First-principles data

| crystal | system | functional | remark | result |
|---|---|---|---|---|
| AlN (aluminum nitride) | Ti_Al-Ca_Al, charge 0, atom: Ca with 4 N at 2.19 to 2.23 Å, part of the defect | PBEsol ΔSCF on r2SCAN geometries | such values missed their lab check, which had only other elements | core-level Ca 2p binding-energy shift (relative to Ca on Al's site at charge -1) 0.67 eV |
| GaN (gallium nitride) | F_N-Ca_Ga, charge +1, atom: Ca with 3 N at 2.21 to 2.24 Å and 1 F at 2.22 Å, part of the defect | HSE06 ΔSCF on r2SCAN geometries | such values missed their lab check, which had only other elements | core-level Ca 2p binding-energy shift (relative to Ca on Ga's site at charge -1) 1.66 eV |